Calculated properties

ErTiSi (P4/nmm, No. 129), (110) in-plane biaxial strain of +2.4% by PBEsol -> cell volume per atom 21 A^3/atom